| Compound | Symmetry | System | Method | Remark | Result |
|---|---|---|---|---|---|
| AlNi7 | Fm-3m | cadmium substituting for aluminum, 1 in 4 | DFT-PBEsol | - | electronic DOS in a window of about ±0.4 eV centered on the Fermi energy 1.299 states/eV per atom; spin polarization ratio near the Fermi energy -39.15 %; total spin moment ms of the cell 10.99 Bohr magnetons; highest spin magnetic moment among all atomic sites 0.468 Bohr magnetons |
| Sn3Ge2SiC2 | Pm | - | DFT-HSE06 | doubtful: it includes the strain energy of another functional's geometry | alloy formation enthalpy from the Pm parent compounds Ge5SiC2 and Sn5SiC2 64.02 meV atom⁻¹ |